Computed values

Compound, Space group, System, Method, Remark, Calculated lowest direct bandgap [eV]
tetragonal Si3GeSn2, No. 119, "(100) face, H-terminated 6.2 Å slab", DFT-PBEsol, -, 0.958
cubic SrF2, -, "(111) face, 13.5 Å thick", rSCAN, -, 7.166
tetragonal Mg3SSe2, No. 119, "(100) face, 6.2 Å thick", HSE06@PBE, -, 3.707
rhombohedral B2CSe, No. 160, "isolated sheet, layer number N = 1", rev-vdW-DF2, doubtful, 2.576